Simulation summary

bare TiSi2 (001) substrate (C54 phase), surface Ti atom (bonded to 2 H and 7 Si; level with the adsorbate-free surface's top heavy atom) beside intact adsorbed trisilylamine, coverage 0.64 per nm² | r2SCAN ΔSCF on r2SCAN+rVV10 geometries (remark: its lab check passed, but had no case like this; the thin slab distorts; the surface is metastable, as it has a lower form; at best metastable, as a reacted form is lower; a bond of the surface opens) | ΔBE(Ti 2p3/2) vs. the substrate peak 0.60 eV | initial-state Ti 2p3/2 chemical shift referenced to the substrate signal 0.97 eV | final-state contribution to the Ti 2p3/2 core-level shift relative to the substrate peak -0.37 eV
bare TiN(100), surface Ti atom (bonded to 5 N, and to N of the adsorbate; 0.1 Å below the adsorbate-free surface's top heavy atom) beside intact adsorbed N2, coverage 0.86 per nm² | r2SCAN ΔSCF on r2SCAN+rVV10 geometries (remark: its lab check passed, but had no case like this) | ΔBE(Ti 2p3/2) vs. the substrate peak -0.06 eV | initial-state Ti 2p3/2 chemical shift referenced to the substrate signal -0.02 eV | final-state contribution to the Ti 2p3/2 core-level shift relative to the substrate peak -0.04 eV
bare (110) surface of rutile TiO2, surface Ti atom (bonded to 5 O, and to O of the adsorbate; 1.2 Å below the adsorbate-free surface's top heavy atom) beside the adsorbed product of the step MoO2Cl2 → MoO2Cl* + Cl*, coverage 0.87 per nm² | r2SCAN ΔSCF on r2SCAN+rVV10 geometries (remark: its lab check passed, but had no case like this; the product may have lower forms; less sure for a transition metal in a compound) | ΔBE(Ti 2p3/2) vs. the substrate peak 0.25 eV | initial-state Ti 2p3/2 chemical shift referenced to the substrate signal 0.26 eV | final-state contribution to the Ti 2p3/2 core-level shift relative to the substrate peak -0.01 eV
Ru(0001) with one hcp-bound O atom per four top-layer Ru atoms (2×2 periodicity), Ti atom (in ITi; bonded to I, and to 2 O and 2 Ru of the surface) of reacted TiI4 (split into ITi (on O and Ru) and 3 × I (on Ru)), coverage 0.99 per nm² | PBEsol ΔSCF on r2SCAN+rVV10 geometries (remark: not checked against measurements; other products may be lower; less sure for a transition metal in a compound) | core-level Ti 2p3/2 binding-energy shift (relative to Ti bonded to 4 I in gaseous titanium tetraiodide, after adding the adsorbate-free surface's work function) -2.82 eV